Computed values

Crystal & Space group & System & Functional & Remark & Total magnetic moment per atom [Bohr magnetons per atom] \\
\hline
Pt2Co3Mn3 & P4mm & -2.4% [110] uniaxial strain & PBE & not the ground state & 2.05 \\
Fe2NiPtB4 & Pm & - & r2SCAN & - & 0.48 \\
MnFeNi2 & Cmmm & - & revTPSS & - & 0.00 \\
Fe3SbO4F3 & R32 & - & r2SCAN & - & 0.00 \\
PtVSSe3 & P3m1 & - & RPBE & - & 0.21 \\
W3TiCN3 & P3m1 & - & WC & - & 0.01 \\
SbVSe4 & P-6m2 & ferromagnetic order & LDA & - & 0.10 \\
Fe6LuGe3Si3 & P-6m2 & ferromagnetic order & PBEsol & - & 0.51 \\
Ni3PdCo2Fe2 & Pmm2 & sheared by +1.5% between the [100] and [010] axes & PBE & - & 1.39 \\
tau-MnAl & P4/mmm & - & r2SCAN & - & 1.29 \\
MnTiCa2O6 & P4/mmm & under an applied pressure of 12 GPa & r2SCAN & not the ground state & 0.30 \\
CsCl-type AlFe & - & biaxially strained by -0.8% in the (001) plane & revPBE & - & 0.36 \\
Hf2FeAgO6 & R3 & - & PBE+U & - & 0.50 \\
RhEu4Mg & F-43m & - & PBE+U & - & 4.84 \\
Ba2RuSnO6 & P4/mmm & - & PBE & doubtful & 0.16 \\
Os4Cu3CaO12 & Im-3 & - & PBE & - & 0.17 \\
Fe4Ir2PtNi & C2/m & - & LAK & - & 1.87 \\
MnSe & F-43m & ferromagnetic order & AM05 & - & 2.29 \\
ordered MnSe0.5Te0.5 & P3m1 & - & HSE06 & not the ground state & 2.50 \\
NiMnCl4 & - & atomically thin sheet, cell parameters taken from CdNiCl4 & PBE & - & 1.17 \\
RbTlCrF6 & Imma & - & r2SCAN & - & 0.31 \\
W2NiNaO8 & P-3m1 & - & r2SCAN & - & 0.25 \\
RuCo & R-3m & - & LDA & not the ground state & 0.00 \\
Ni4Fe3Mn3 & P4/mmm & +2.4% [110] uniaxial strain & PBEsol & doubtful & 0.97 \\